Computed values

We ran r²SCAN+rVV10 on CsKCd2Cl6 (space group Fm-3m) and found that its enthalpy of formation is -1.8 eV atom⁻¹. We ran r²SCAN on LiAsSe2 (space group P21/c) and found that its enthalpy of formation is -0.6 eV atom⁻¹.